First-principles data

compound, symmetry, system, functional, result
tantalum niobium nitride TaNbN, P3m1, "(11-20) slab, film thickness 6.2 Å", GGA-PBEsol, mean distance to the nearest neighbour 2.075 Å; distance between the film's outermost nuclei 4.608 Å; shortest distance between two atoms 2.016 Å
ScYN2, P4/mmm, "(110) surface, 9.4 Å film", vdW-DF-C09, theoretical band gap 0.00 eV
In3P2Sb, P3m1, "(11-20) slab, film thickness 8.7 Å", GGA-PBE, ionization potential 4.92 eV
ScAg2, I4/mmm, "(100) surface, 5.4 Å film", GGA-PBE, density of states within about 0.2 eV of the Fermi level 1.119 states/eV per atom